Calculated properties

According to DD-RSH-CAM, Ba2ZrTiN4 (P4mm) (-1.2% biaxial strain in the (001) plane) has a calculated band gap of 2.4 eV.